DFT results

| Compound | Space group | Theory | Result |
|---|---|---|---|
| Ba3In2WO9 | P-3m1 | HSE | calculated lowest direct bandgap 3.89 eV; calculated energy gap including spin-orbit interaction 3.77 eV; calculated smallest same-k valence-to-conduction gap with SOC 3.77 eV |
| NaGeS2 | P2/m | r²SCAN | mean Na Bader volume 9.6 Å^3; mean Ge Bader volume 15.3 Å^3; mean S Bader volume 34.7 Å^3 |